{"compound": "CdHgTe2", "space_group": "P-4m2, tetragonal", "method": "DFT-HSE06", "computed band gap [eV]": 0.7}